- a-SiO2 with a surface OH coverage of 4.1 per nm², reaction O-H* + Hf(NMe2)4 → O-Hf(NMe2)3* + HNMe2 (Hf(NMe2)4 = tetrakis(dimethylamido)hafnium) at a full inhibitor layer of benzotriazole (bound by benzotriazole + OH* → C6H4N3* + H2O; 2.1 per nm²), 1.45 nm² cell: HSE06-D3(BJ)//r2SCAN+rVV10 (remark: not checked against measurements; one patch of a glass that a learned potential made; the slab has a lower form) E_TS − E(separated reactants) -0.29 eV, activation barrier from the adsorbed state 0.66 eV, reaction energy from the separated reactants to the adsorbed products -1.99 eV, ΔE_rxn (separated reactants → separated products) -1.44 eV
- bare ruthenium(0001), reaction Ru(acac)2(CO)2 → Ru(acac)2(CO)* + CO* (Ru(acac)2(CO)2 = bis(acetylacetonato)dicarbonylruthenium) at a full inhibitor layer of (dimethylamino)trimethylsilane (bound by SiMe3(NMe2) → SiC5H14N* + ½ H2; 1.9 per nm²), 1.57 nm² cell: rev-vdW-DF2//r2SCAN+rVV10 (remark: not checked against measurements; a lower path may exist; the inhibitors move aside, over an unknown barrier; the top may be a constrained point on the way into the layer) E_TS − E(separated reactants) 0.18 eV, change in transition-state energy on inhibition, inhibited minus uninhibited, most favourable site on each surface 3.18 eV
- bare copper(111), reaction Ru(EtCp)2 → Ru(EtCp)* + EtCp* (Ru(EtCp)2 = bis(ethylcyclopentadienyl)ruthenium) at a full inhibitor layer of 1-hexyne (bound by BuCCH → C6H9* + ½ H2; 6.1 per nm²), 1.48 nm² cell: r2SCAN+rVV10 (remark: not checked against measurements; a structure isn't fully relaxed; a surface atom is drawn up, over an unknown barrier; from a constrained structure, not a true saddle; its electronic state is in doubt) E_TS − E(separated reactants) 5.82 eV, activation barrier from the adsorbed state 6.23 eV, change in transition-state energy on inhibition, inhibited minus uninhibited, most favourable site on each surface 5.95 eV
- a-Al2O3 with a surface OH coverage of 7.2 per nm², reaction [C4H10O3P]* + Mo(CO)6 → [C4H10O3P]Mo(CO)5* + CO at a full inhibitor layer of butylphosphonic acid (bound by BuPO3H2 + OH* → PC4H10O3* + H2O; 5.4 per nm²), 1.11 nm² cell: optB88-vdW//r2SCAN+rVV10 (remark: not checked against measurements; a higher saddle may lie on the way; from a constrained structure, not a true saddle; one patch of a glass that a learned potential made; the constraint may raise the top; the reference layer relaxed to a lower form; the slab has a lower form) E_TS − E(separated reactants) 1.64 eV, activation barrier from the adsorbed state 2.28 eV
- a-Si3N4 slab terminated by NH2 (4.3 nm⁻²) and NH (4.3 nm⁻²), reaction NH2* + aniline → NHPh* + NH3, 1.16 nm² cell: optB88-vdW//r2SCAN+rVV10 (remark: r2SCAN+rVV10 missed its lab check on barriers; its edge-sharing tetrahedra may be unusually reactive; one patch of a glass that a learned potential made; the slab has a lower form) E_TS − E(separated reactants) 0.80 eV
- bare amorphous HfO2 substrate, reaction HfCl4 → HfCl3* + Cl*, 1.19 nm² cell: r2SCAN+rVV10 (remark: this method missed its lab check on barriers; an unconfirmed saddle; one patch of a glass that a learned potential made; other bonds change too) E_TS − E(separated reactants) -3.68 eV
- clean TiN(100), reaction [C6H5S]* + Ru(EtCp)2 → EtCp* + [C6H5S]Ru(EtCp) (Ru(EtCp)2 = bis(ethylcyclopentadienyl)ruthenium) at a full inhibitor layer of benzenethiol (bound by PhSH → C6H5S* + ½ H2; 2.8 per nm²), 1.78 nm² cell: optB88-vdW//r2SCAN+rVV10 (remark: not checked against measurements; from a constrained structure, not a true saddle; the constraint may raise the top; the products lie above the transition state) E_TS − E(separated reactants) 1.72 eV
- bare molybdenum(110), reaction Mo(NMe2)4 → Mo(NMe2)3* + NMe2* (Mo(NMe2)4 = tetrakis(dimethylamido)molybdenum) at a full inhibitor layer of aniline (bound by aniline → C6H6N* + ½ H2; 2.6 per nm²), 1.54 nm² cell: r2SCAN+rVV10 (remark: not checked against measurements; a structure isn't fully relaxed; from a constrained structure, not a true saddle) E_TS − E(separated reactants) 3.59 eV, activation barrier from the adsorbed state 4.35 eV, change in transition-state energy on inhibition, inhibited minus uninhibited, most favourable site on each surface 7.86 eV
- disordered RuO2 layer on Ru(0001), with 3.8 OH per nm² (a model of ruthenium's native oxide), reaction [C2H3O2]* + Hf(NMe2)4 → NMe2* + [C2H3O2]Hf(NMe2)3* (Hf(NMe2)4 = tetrakis(dimethylamido)hafnium) at a full inhibitor layer of acetic acid (bound by AcOH + OH* → C2H3O2* + H2O; 3.8 per nm²), 1.57 nm² cell: r2SCAN+rVV10 (remark: not checked against measurements; from a constrained structure, not a true saddle; one patch of a glass that a learned potential made; other bonds change too) E_TS − E(separated reactants) -1.47 eV
- fluorinated silicate glass (SiOF) containing 7 at.% F (Si36F8O68 cell), reaction Si-O + H2O → Si-OH + H-O of one molecule with one Si-O bond, at one 1.62 Å bond picked as typical, with the attacked Si bonded to 4 O, and the leaving O to 2 Si at an angle of 150° to the bond: rev-vdW-DF2 on r2SCAN+rVV10 geometries (remark: barely checked against measurements; the glass is a bond-switching model; probably about 0.2 eV too low, to judge by coupled cluster on molecules) energy of the activated complex relative to the free gas and the bare glass 1.31 eV, E_TS − E(lowest state of the molecule beside the bond) 1.73 eV
- MgAl2O4 with an amorphous structure, reaction Mg-O + H2O → Mg-OH + H-O of one molecule with one Mg-O bond, at one 2.2 Å bond picked as typical, with the attacked Mg bonded to 5 O, and the leaving O to 2 Al and 2 Mg at angles of 90°, 95° and 106° to the bond: r2SCAN+rVV10 (remark: barely checked against measurements; a learned potential made the glass; other bonds change too; probably about 0.2 eV too low, to judge by coupled cluster on molecules; the search is unsure in glasses with a metal) energy of the activated complex relative to the free gas and the bare glass 1.13 eV, E_TS − E(lowest state of the molecule beside the bond) 0.29 eV
- bare tungsten(110), reaction Hf(MeCp)2Me(OMe) → Hf(MeCp)2(OMe)* + Me* (Hf(MeCp)2Me(OMe) = methoxo(methyl)bis(methylcyclopentadienyl)hafnium) at a full inhibitor layer of pyridine (bound by pyridine → C5H4N* + ½ H2; 4.7 per nm²), less one molecule per cell,, 1.48 nm² cell: rev-vdW-DF2//r2SCAN+rVV10 (remark: not checked against measurements) E_TS − E(separated reactants) 1.20 eV, activation barrier from the adsorbed state 2.07 eV, change in transition-state energy on inhibition, inhibited minus uninhibited, most favourable site on each surface 3.74 eV
- hydrogenated amorphous silicon carbonitride (SiCN:H) with 39% H (modelled as Si36N22C28H54), reaction Si-H + H2S → Si-SH + H2 of one molecule with one Si-H bond, at one 1.49 Å bond picked as typical, with the attacked Si bonded to H at 1.49, N at 1.73, N at 1.78 and C at 1.95 Å, and the leaving H to 1 Si: r2SCAN+rVV10 (remark: barely checked against measurements; the glass is a bond-switching model; probably about 0.2 eV too low, to judge by coupled cluster on molecules) energy of the activated complex relative to the free gas and the bare glass 1.79 eV, E_TS − E(lowest state of the molecule beside the bond) 2.25 eV
- borophosphosilicate glass with a 3:2:14 molar ratio of boron to phosphorus to silicon (model composition Si28B6P4O75), reaction P-O + H2O → P-OH + H-O of one molecule with one P-O bond, at one 1.56 Å bond picked as typical, with the attacked P bonded to 4 O, and the leaving O to 1 P and 1 Si at an angle of 147° to the bond: r2SCAN+rVV10 (remark: barely checked against measurements; the glass is a bond-switching model; other bonds change too; probably about 0.2 eV too low, to judge by coupled cluster on molecules; the highest of 2 saddles; the H passes by way of another atom; a higher saddle may lie on the way) energy of the activated complex relative to the free gas and the bare glass 1.05 eV
- model of the native oxide film on cobalt, wurtzite CoO(0001) with bridging OH at a surface density of 5.7 nm⁻², reaction Ru(tmm)(CO)3 → C7H5O3Ru* + H* (by C-H scission, and then H2O leaves to the gas; Ru(tmm)(CO)3 = tricarbonyl(trimethylenemethane)ruthenium) at a full inhibitor layer of acetic acid (bound by AcOH + OH* → C2H3O2* + H2O; 5.7 per nm²), less one molecule per cell,, 1.40 nm² cell: rev-vdW-DF2//r2SCAN+rVV10 (remark: not checked against measurements; from a constrained structure, not a true saddle; the highest top is that of the by-product's leaving; the true top may be higher; this method nearly closes the oxide's gap) E_TS − E(separated reactants) 1.34 eV, activation barrier from the adsorbed state 1.91 eV, energy of an earlier top, at which the bonds change (relative to the separated reactants) 0.57 eV
- hydroxylated monoclinic ZrO2(-111) with 4.5 bridging OH nm⁻², reaction O-[C5H13O2Si]* + MoO2Cl2 → O-MoOCl2(O[C5H13O2Si])* at a full inhibitor layer of trimethoxy(propyl)silane (bound by Si(nPr)(OMe)3 + H* → SiC5H13O2* + CH4O; 2.3 per nm²), 1.33 nm² cell: HSE06-D3(BJ)//r2SCAN+rVV10 (remark: not checked against measurements; from a constrained structure, not a true saddle; the true top may be higher) E_TS − E(separated reactants) 0.31 eV, activation barrier from the adsorbed state 0.80 eV
- porous organosilicate glass (SiCOH) with a CH3:Si ratio of 2:3 (Si27C18O45H54 model), reaction Si-CH3 + H2 → Si-H + CH4 of one molecule with one Si-CH3 bond, at one 1.84 Å bond picked for a low transition state, with the attacked Si bonded to 3 O and 1 C, and the leaving C to 3 H and 1 Si at angles of 109°, 111° and 112° to the bond: PBE0-D3(BJ) on r2SCAN+rVV10 geometries (remark: barely checked against measurements; the glass is a bond-switching model; other bonds change too; probably about 0.2 eV too low, to judge by coupled cluster on molecules) energy of the activated complex relative to the free gas and the bare glass 2.92 eV, E_TS − E(lowest state of the molecule beside the bond) 3.01 eV